Simulation summary

Within DFT (PBE), a (110)-oriented surface of CsCl-type FeRh (thickness t = 8.5 Å) is found to have a net magnetic moment of 2.1 μB per atom.